Computed values

Hg$_{3}$Y$_{2}$Na$_{2}$ (space group R$\bar{3}$m, No. 166) by r2SCAN+rVV10 -> bulk modulus 41 GPa
Al$_{4}$YN$_{5}$ (space group R3m, No. 160) by r²SCAN -> bulk modulus 183 GPa
Zr8O3N2 (space group C2/m) by r²SCAN -> bulk modulus 183 GPa
Al$_{7}$FeAg$_{16}$B$_{8}$O$_{32}$ (space group I$\bar{4}$, No. 82) by r²SCAN -> bulk modulus 157 GPa
SnZr$_{2}$O$_{6}$ (space group P4$_{2}$/mnm, No. 136) by r²SCAN -> bulk modulus 210 GPa
HfNBr (space group Pmmn, No. 59) by r²SCAN -> bulk modulus 33 GPa
Ir$_{12}$Ta$_{3}$Ge$_{2}$ (space group Amm2, No. 38) by r²SCAN -> bulk modulus 287 GPa
SmNiGa4 (space group Cmcm, orthorhombic) by r²SCAN -> bulk modulus 95 GPa